Calculated properties

DFT-r2SCAN predicts that NaNpMoO6 [P-31c] has a magnetic moment at the Np site of 1.49 μ_B, a magnetic moment at the Mo site of 0.30 μ_B and a magnetic moment at the O site of -0.06 μ_B. r2SCAN+rVV10 predicts that C6H4Ag2N4 [P21/c] has a mean atoms-in-molecules (AIM) charge on Ag of 0.51 e, a mean atoms-in-molecules (AIM) charge on C of 0.30 e, a mean atoms-in-molecules (AIM) charge on N of -0.80 e and a mean atoms-in-molecules (AIM) charge on H of 0.10 e. r2SCAN+U predicts that Ni4O(PO4)2 [P-1] has an average Bader volume per Ni atom of 9.9 Å³, an average Bader volume per P atom of 2.8 Å³ and an average Bader volume per O atom of 13.2 Å³. DFT-r2SCAN gives BaSrGa4O8 [Imm2] a bandgap pressure coefficient α_P of 31.2 meV/GPa, a calculated derivative of the band gap with respect to ln V of -2.68 eV, a calculated logarithmic volume derivative of the minimum direct bandgap of -2.68 eV and a B of 85.9 GPa.